First-principles data

bare IrO2(110) surface, etch step *OH + *OH → *O + H2O(g) (H2O forming from OH and a neighbouring OH; once the site has reacted with 2 HF), surface area of 1.20 nm² per cell / r2SCAN+rVV10 / O-H distance at the transition state (a bond that the reaction forms) 1.32 Å / O-H distance at the transition state (a bond that the reaction breaks) 1.20 Å / O-Ir distance at the transition state (a bond that the reaction breaks, shorter of two) 2.07 Å / O-Ir distance at the transition state (a bond that the reaction breaks, longer of two) 3.17 Å / lower bound on the transition state's imaginary frequency 1421 cm-1